Within DD-PBE0 on HSE06 geometries, Sn replacing Zr (Sn(Zr)) in m-zirconia (charge +1, spin 1/2, about C1 symmetry, nucleus: Zr with 7 O at 2.04 to 2.25 Å, 2.22 Å from the atom with the most spin) (remark: the isotropic part is numerically unsure by about 3 MHz; the isotropic part lacks core polarization) is found to have an a_iso(⁹¹Zr) of 8.75 MHz.